DFT results

Crystal & Case & Method & Average nearest-neighbour interatomic distance [angstrom] & Film thickness measured between the outermost atomic centers [angstrom] & Minimum interatomic distance [angstrom] \\
\hline
orthorhombic TaLaO$_{4}$ (010) surface & film thickness 22.5 Å & PBE & 2.037 & 20.72 & 1.881 \\